Q: What does DFT-PBEsol give for BeZn2Se3 in Imm2?
A: The static dielectric constant is 9.5.

Q: What does PET-OMat-S (machine-learned potential) give for LiScAuAl in #216?
A: The lowest optical phonon at the zone centre (negative if imaginary) is 167.2 cm⁻¹, the mean lattice thermal conductivity at 300 K is 8.620 W/(m K) and the mean lattice thermal conductivity at 300 K with a single isotope of each element is 8.699 W/(m K).

Task: estimate the DFT (LDA) result for Na2MgSbH in #123.
Answer: density of states within about 0.2 eV of the Fermi level 0.156 states/eV per atom

Q: What does hybrid DFT (HSE06) give for Zn4SSeTe2 in #8 (remark: without LO-TO splitting)?
A: The highest zone-center phonon is 293 cm⁻¹.

Q: What does hybrid DFT (HSE06) give for InAl3Ga3P4Sb3 in #8 ((001)-plane biaxial strain: -3%)?
A: The longest distance from Ga to its first shell of neighbours is 2.601 Å and the strain normal to the (001) plane is 2.316 %.

Q: What does DFT-PBEsol give for BaPd2Cu3 in #191?
A: The calculated band gap is 0.00 eV.

Task: estimate the GW (G₀W₀@r2SCAN) result for SrCaBr4 in Cmmm (on the lattice of SrCaCl4).
Answer: calculated smallest direct gap 7.555 eV

Q: What does PET-OMat-S (machine-learned potential) give for Ta4Rh3Au in #139?
A: The formation energy is -0.36 eV per atom.